Task: estimate the PET-OMat-S (machine-learned potential) result for Mg4ZnTe5 (magnesium zinc telluride) (I-4m2).
Answer: elastic constant C44 17.68 GPa, Poisson's ratio (Hill average) 0.336, longitudinal speed of sound in a polycrystal 3.660 km/s, transverse speed of sound in a polycrystal 1.821 km/s and elastic Debye temperature 188.7 K

Task: estimate the PET-OMat-S (machine-learned potential) result for GaBP2 (P-4m2).
Answer: elastic constant C44 92.01 GPa, Poisson's ratio (Hill average) 0.221, Vickers hardness (empirical estimate) 11.41 GPa, longitudinal speed of sound in a polycrystal 7.535 km/s, transverse speed of sound in a polycrystal 4.509 km/s and elastic Debye temperature 590.6 K

Task: estimate the MACE-MPA-0 (machine-learned potential) result for Ba3SnS4O (R3m).
Answer: elastic constant C44 13.76 GPa, Poisson's ratio (Hill average) 0.373, longitudinal speed of sound in a polycrystal 3.737 km/s, transverse speed of sound in a polycrystal 1.681 km/s and elastic Debye temperature 179.8 K

Task: estimate the SevenNet-0 (machine-learned potential) result for the La-Ag-Zn compound LaAg3Zn2 (P6/mmm).
Answer: elastic constant C44 22.58 GPa, Poisson's ratio (Hill average) 0.368, longitudinal speed of sound in a polycrystal 3.638 km/s, transverse speed of sound in a polycrystal 1.663 km/s and elastic Debye temperature 204.1 K

Q: What does HSE06 hybrid DFT give for TlBa2SbO6 (I4/m) (remark: doubtful: the cell is unstable against strain in DFT)?
A: The elastic constant C44 is 24.98 GPa and the Poisson's ratio (Hill average) is 0.368.

Task: estimate the DFT (PBEsol) result for the Ta-Mo-W compound TaMoW6 (P4/mmm).
Answer: elastic constant C44 132.9 GPa, Poisson's ratio (Hill average) 0.294, longitudinal speed of sound in a polycrystal 5.253 km/s, transverse speed of sound in a polycrystal 2.839 km/s and elastic Debye temperature 375.6 K

Task: estimate the MACE-MPA-0+D3(BJ) (machine-learned potential) result for TaTe2H (R3m).
Answer: elastic constant C44 18.65 GPa and Poisson's ratio (Hill average) 0.261

Task: estimate the SevenNet-l3i5 (machine-learned potential) result for Sr2RhGa (R3m).
Answer: elastic constant C44 2.53 GPa, Poisson's ratio (Hill average) 0.362, longitudinal speed of sound in a polycrystal 2.456 km/s, transverse speed of sound in a polycrystal 1.141 km/s and elastic Debye temperature 117.8 K

Q: What does DFT-LDA give for the Mg-Hf-Ni-Zn compound MgHfNiZn (F-43m)?
A: The elastic constant C44 is 77.69 GPa, the Poisson's ratio (Hill average) is 0.308, the longitudinal speed of sound in a polycrystal is 4.736 km/s, the transverse speed of sound in a polycrystal is 2.496 km/s and the elastic Debye temperature is 337.3 K.

Q: What does PET-OMAD-S (machine-learned potential) give for AgGaSnS4 (silver gallium tin sulfide) (I-4)?
A: The elastic constant C44 is 25.07 GPa, the Poisson's ratio (Hill average) is 0.275, the longitudinal speed of sound in a polycrystal is 3.644 km/s, the transverse speed of sound in a polycrystal is 2.031 km/s and the elastic Debye temperature is 235.8 K.

Task: estimate the PET-MAD-S 1.6 (machine-learned potential) result for TaGeP (P4/nmm).
Answer: elastic constant C44 62.81 GPa, Poisson's ratio (Hill average) 0.256, longitudinal speed of sound in a polycrystal 5.152 km/s, transverse speed of sound in a polycrystal 2.949 km/s and elastic Debye temperature 387.8 K

Task: estimate the PET-OMat-S+D3(BJ) (machine-learned potential) result for Al3NP2 (P3m1).
Answer: elastic constant C44 41.23 GPa, Poisson's ratio (Hill average) 0.298, Vickers hardness (empirical estimate) 7.104 GPa, longitudinal speed of sound in a polycrystal 7.931 km/s, transverse speed of sound in a polycrystal 4.251 km/s and elastic Debye temperature 553.2 K

Task: estimate the PET-OMat-S (machine-learned potential) result for CaZnBr2 (calcium zinc bromide) (R-3m).
Answer: elastic constant C44 0.32 GPa, Poisson's ratio (Hill average) 0.270, longitudinal speed of sound in a polycrystal 1.696 km/s, transverse speed of sound in a polycrystal 0.952 km/s and elastic Debye temperature 91.88 K

Task: estimate the HSE06 hybrid DFT result for the Ba-In-Zn compound Ba3In2Zn (P4/mmm).
Answer: elastic constant C44 19.72 GPa, Poisson's ratio (Hill average) 0.249, longitudinal speed of sound in a polycrystal 2.737 km/s, transverse speed of sound in a polycrystal 1.582 km/s and elastic Debye temperature 155.6 K

Task: estimate the DFT (PBEsol) result for the Sc-Cu-Ag compound Sc2CuAg (P4/mmm).
Answer: elastic constant C44 52.38 GPa, Drude plasma energy (mean over directions) 4.623 eV, Drude plasma energy (in the basal plane) 4.669 eV, Drude plasma energy (along c) 4.531 eV, resistivity times mean free path, ρλ (mean over directions) 10.91 10⁻¹⁶ Ω m² and resistivity times mean free path, ρλ (in the basal plane) 10.58 10⁻¹⁶ Ω m²

Q: What does SevenNet-l3i5 (machine-learned potential) give for HfGeSe4 (I41/a)?
A: The elastic constant C44 is 22.13 GPa, the Poisson's ratio (Hill average) is 0.359, the longitudinal speed of sound in a polycrystal is 3.892 km/s, the transverse speed of sound in a polycrystal is 1.824 km/s and the elastic Debye temperature is 213.1 K.

Q: What does PET-OMat-S (machine-learned potential) give for Co5Li (P4/mmm)?
A: The elastic constant C44 is 80.20 GPa, the Poisson's ratio (Hill average) is 0.265, the longitudinal speed of sound in a polycrystal is 5.005 km/s, the transverse speed of sound in a polycrystal is 2.829 km/s and the elastic Debye temperature is 417.5 K.

Q: What does PET-OMAD-S (machine-learned potential) give for ZnVN2 (zinc vanadium nitride) (R-3m)?
A: The elastic constant C44 is 29.18 GPa, the Poisson's ratio (Hill average) is 0.362, the longitudinal speed of sound in a polycrystal is 7.195 km/s, the transverse speed of sound in a polycrystal is 3.344 km/s and the elastic Debye temperature is 537.1 K.

Task: estimate the SevenNet-0 (machine-learned potential) result for Fe2Co3Ni (P4mm).
Answer: elastic constant C44 113.8 GPa, Poisson's ratio (Hill average) 0.313, longitudinal speed of sound in a polycrystal 5.924 km/s, transverse speed of sound in a polycrystal 3.091 km/s and elastic Debye temperature 461.3 K

Q: What does MACE-MPA-0 (machine-learned potential) give for In5NP2As2 (R3m)?
A: The elastic constant C44 is 21.18 GPa, the Poisson's ratio (Hill average) is 0.335, the Vickers hardness (empirical estimate) is 3.669 GPa, the longitudinal speed of sound in a polycrystal is 4.335 km/s, the transverse speed of sound in a polycrystal is 2.158 km/s and the elastic Debye temperature is 245.1 K.

Task: estimate the EAM (force field) result for the Au-Ag-Cu compound AuAgCu (I4mm).
Answer: elastic constant C44 58.74 GPa, Poisson's ratio (Hill average) 0.368, longitudinal speed of sound in a polycrystal 3.724 km/s, transverse speed of sound in a polycrystal 1.700 km/s and elastic Debye temperature 229.2 K

Q: What does PET-OMat-S (machine-learned potential) give for the Ca-Nb-Pt compound CaNb2Pt2 (I4/mmm)?
A: The elastic constant C44 is 24.05 GPa, the Poisson's ratio (Hill average) is 0.456, the longitudinal speed of sound in a polycrystal is 3.378 km/s, the transverse speed of sound in a polycrystal is 0.958 km/s and the elastic Debye temperature is 118.3 K.

Task: estimate the PET-OMat-S+D3(BJ) (machine-learned potential) result for ZrW2O8 (P-3m1) (remark: doubtful: the cell is unstable against strain in DFT).
Answer: elastic constant C44 7.96 GPa and Poisson's ratio (Hill average) 0.407

Q: What does DFT (PBEsol) give for Al3In3Sb5As (P3m1)?
A: The elastic constant C44 is 19.37 GPa, the Poisson's ratio (Hill average) is 0.294, the Vickers hardness (empirical estimate) is 3.562 GPa, the longitudinal speed of sound in a polycrystal is 4.021 km/s, the transverse speed of sound in a polycrystal is 2.174 km/s and the elastic Debye temperature is 230.6 K.